Computed values

r2SCAN+U+rVV10 gives CuF₃ [R-3c] a magnetization M of 0.00 Bohr magnetons per atom.
r2SCAN+rVV10 predicts that In12P10S3 [Cc] has a magnetization M of 0.00 Bohr magnetons per atom.
DFT (r2SCAN) predicts that Mn₆RhSi [Fm-3m] has a magnetization M of 0.71 Bohr magnetons per atom.
DFT (r2SCAN) gives Co₂Fe₅ [R-3m] a magnetization M of 2.47 Bohr magnetons per atom.